When Se (Pmc21) (at 4.5 GPa) is calculated with PET-OMAD-S (machine-learned potential) (remark: doubtful), the H − H(C2/m) is 3.92 meV atom⁻¹.